Computed values

calcium silver oxide CaAg2O4 (space group I41/a, no. 88)
functional: r2SCAN
K_0: 111 GPa

Li-Ru-Al compound LiRuAl2 (space group Fm-3m, no. 225)
functional: r2SCAN
K_0: 133 GPa

Mn-Ir compound Mn3Ir5 (space group Cmmm, no. 65)
functional: r2SCAN
K_0: 248 GPa

Hf-Re compound Hf5Re24 (space group I-43m, no. 217)
functional: r2SCAN
K_0: 323 GPa

ZrMo3Co3NiSi4 (space group P1)
functional: r2SCAN
K_0: 238 GPa

mercury cadmium beryllium telluride HgCdBe2Te4 (space group I-4, no. 82)
functional: r2SCAN
K_0: 49 GPa

antiperovskite Na3OI
functional: r2SCAN
K_0: 34 GPa

ordered NiGe0.5Si1.5 (space group R3m, no. 160)
functional: r2SCAN
K_0: 151 GPa